We ran r²SCAN on a (110)-oriented MoNi₄ surface in I4/m, #87 (no spin) and found that its surface energy σ is 2.8 J m⁻². When rhombohedral BiAlO₃ is calculated with r²SCAN+rVV10, the V/N is 11 Å^3/atom. We ran r²SCAN on K2NiF4-type Cs2CdCl4 in I4/mmm and found that its ρ is 3.62 g/cm³ and its E_compound − E_competing phases is -9 meV per atom. We ran HSE06 with charged-cell correction on 4H-SiC grown at T = 2200 °C with anion share 1 and doped with Al to 10^20.15 cm^-3 and found that its acceptor ionization energy E_A is 0.213 eV. We ran r²SCAN on RbBaBiF6 in Imm2 and found that its enthalpy of formation is -3.2 eV/atom. When Zr2Ru3Sb2 in R3m is calculated with r²SCAN, the magnetic moment is 0.0 μB/atom. When YbCuBi in P6₃mc, #186 is calculated with r²SCAN+rVV10, the ρ is 10.92 g/cm³, the E_compound − E_competing phases is 58 meV per atom, the cohesive energy is 3.54 eV/atom and the DOS at the Fermi level is 0.20 per eV per atom. When PaON in Pnma, #62 is calculated with r²SCAN, the magnetic moment is 0.0 μB/atom. We ran r²SCAN+rVV10 on Li₃MgAlTe₂Se₂ in Pnma, #62 and found that its magnetic moment is 0.0 μB/atom. When MgGa₂Se₄ in P3̄m1, #164 is calculated with HSE06+D3, the magnetic moment is 0.0 μB/atom. We ran r²SCAN+rVV10 on CsCl-type SrTe and found that its V/N is 33 Å^3/atom. When a (100)-oriented CrTiO₅ surface in Cmc2₁, #36 (no spin) is calculated with r²SCAN+rVV10, the surface energy σ is 0.5 J m⁻². We ran r²SCAN on Hf₂Ga₃ in Fdd2, #43 and found that its ρ is 10.83 g/cm³, its E_compound − E_competing phases is -18 meV per atom, its cohesive energy is 4.81 eV/atom and its DOS at the Fermi level is 0.42 per eV per atom. When Ce2ReN3 in Immm is calculated with r²SCAN+rVV10, the ρ is 10.10 g/cm³, the E_compound − E_competing phases is -43 meV per atom, the cohesive energy is 6.56 eV/atom and the DOS at the Fermi level is 0.55 per eV per atom. When the (2-1-12) surface of LaPdSbO6 in P312 is calculated with band alignment in G0W0 (on r²SCAN's bands), the G₀W₀ ionisation potential (IP) is 7.88 eV and the electron affinity χ of the lowest-energy surface from G_0W_0 is 4.13 eV. When a (001)-oriented CoSbS surface in P2₁/c, #14 (no spin) is calculated with r²SCAN+rVV10, the surface energy σ is 0.9 J m⁻².